Q: What does DFT (r2SCAN) give for a vacancy on an N site in a TaN(001)/a-SiO$_{2}$/TaN(001) stack enriched by 4.0 O atoms per square nanometre (electrode surface layer at interface 1, local coordination 5×Ta, areal concentration 8.0×10¹³ cm⁻²) (remark: one site in one model)?
A: The shortest Ta···Ta distance across the vacancy site is 2.87 Å.